Calculated properties

## Ag2ZnSnTe4 [I-4], Al on Sn's site
r²SCAN+rVV10 with HSE06 band edges results
transition level above valence band (0/-1): 0.04 eV
transition level below conduction band (0/-1): 0.84 eV

## strontium calcium hafnium oxide SrCa3Hf4O12 [Pm, No. 6], niobium-on-hafnium substitution (Nb(Hf)), 2c site (0.49, 0.25, 0.96)
r²SCAN with HSE06 band edges results
remark: further charges may be stable
transition level above valence band (0/-1): 4.91 eV
transition level below conduction band (0/-1): 1.16 eV
transition level above valence band (-1/-2): 5.52 eV
transition level below conduction band (-1/-2): 0.55 eV

## sinoite (disilicon dinitride oxide), copper-on-silicon substitution (Cu(Si))
r²SCAN with HSE06 band edges results
emission width at 300 K (electron capture at charge -1): 0.63 eV

## MnGeO4(1 0 0) [Cmmm, No. 65], O termination above MnGeO2, from the bulk band edges
HSE06 results
ionization energy: 9.06 eV